Calculated properties

gallium- and chlorine-doped TiO<sub>2</sub> anatase (1 Ga in place of titanium and 1 Cl in place of oxygen in 16 formula units), lowest-energy configuration found, zero stress, space group P1, axes of the ideal anatase cell with a ≤ b by r²SCAN+rVV10 (remark: not checked against measurements; includes local shifts around the defects) → mean polar off-centring of titanium along the a axis 0.024 angstrom, b component of the average Ti polar displacement 0.031 angstrom, mean Ti polar displacement ⟨u<sub>c</sub>⟩ 0.021 angstrom
one N atom replacing one O atom in a-InGaZnO<sub>4</sub> cooled at a rate of 3 K ps⁻¹, O site, original bond lengths 1.97 Å (Zn) and 2.10, 2.27, 2.45 Å (In) by r2SCAN (remark: a learned potential made the glass; not checked against measurements, and a related check on crystals missed; the RPA puts such levels lower in energy; one site in one model) → transition level (+1/-1) below E<sub>c</sub> 0.54 eV
dried amorphous SiO2, with strained, exposed Si and 1.4 free OH per nm², surface O atom (bonded to Si, and to Xe of the adsorbate; 0.8 Å below the adsorbate-free surface's top heavy atom) beside reacted XeF2 (split into FXe (on O) and F (on Si)), coverage 0.69 per nm² by PBEsol ΔSCF on r²SCAN+rVV10 geometries (remark: its lab check passed, but had no case like this; one small patch, and a learned potential made the glass; the surface is metastable, as it has a lower form; other products may be lower) → O 1s binding energy (referenced to the vacuum level of the adsorbate-free surface, calibrated to one measured line) 537.53 eV, XPS chemical shift of O 1s from the substrate component -0.65 eV
the reaction SiCl2F* → SiCl2* + F* on Ni/Si-terminated NiSi(010) (axes b < a < c) by rev-vdW-DF2 (remark: this method missed its lab check) → E<sub>a</sub> from the adsorbed reactant 0.44 eV